First-principles data

Compound	Symmetry	System	Functional	Remark	Result
YSb3Te6	P2_1/m	-	r²SCAN+rVV10	-	density 6.08 g/cm3; E_compound − E_competing phases 33 meV per atom; E_coh per atom 3.26 eV per atom
InLa3O6	Cmc2_1	-	r²SCAN+rVV10	-	magnetic moment 0.0 μB per atom
monoclinic Y2O3	C2/m	-	r2SCAN meta-GGA	-	magnetic moment 0.0 μB per atom
CsYSc3Ru3Sn	I-4m2	-	r2SCAN meta-GGA	-	density 6.04 g/cm3; E_compound − E_competing phases 133 meV per atom; E_coh per atom 4.78 eV per atom; electronic DOS g(EF) 0.68 per eV per atom
Pt14AlGe	P4/mmm	-	r2SCAN meta-GGA	-	ΔHf -0.2 eV per atom
Ac4FeAl3O12	Im-3m	-	r²SCAN+U	-	cell volume per atom 12 Å3/atom
Mg5In6O24P4	C2/m	-	r²SCAN+rVV10	-	ΔHf -2.5 eV per atom
W2BiLaO9	P2_1/c	-	r2SCAN meta-GGA	-	ΔHf -2.5 eV per atom
Nb18Sb11Te31	P3m1	-	r²SCAN+rVV10	-	density 7.47 g/cm3; E_compound − E_competing phases 284 meV per atom; E_coh per atom 4.05 eV per atom; electronic DOS g(EF) 0.36 per eV per atom
InFe15GdSi15O48	P1	-	r²SCAN+U	-	density 4.27 g/cm3; E_compound − E_competing phases 20 meV per atom
PtPd2As	I-4	-	HSE06 hybrid DFT	-	magnetic moment 0.0 μB per atom
ScLuC	R3m	-	r²SCAN+D4	-	density 6.77 g/cm3; E_compound − E_competing phases 13 meV per atom; electronic DOS g(EF) 0.45 per eV per atom
HgRa3Na2As2S2	P-3m1	-	r2SCAN meta-GGA	-	cell volume per atom 34 Å3/atom
ReCuN2	P-6m2	-	r2SCAN meta-GGA	-	ΔHf -0.2 eV per atom
NbCuTlRbOTe3	P2_1/c	-	HSE06 hybrid DFT	-	theoretical minimum direct energy gap 2.01 eV; theoretical Eg (with SOC) 1.79 eV
NbIrSi	F-43m	(331) surface	r2SCAN meta-GGA	may be polar	surface formation energy 2.6 J m⁻²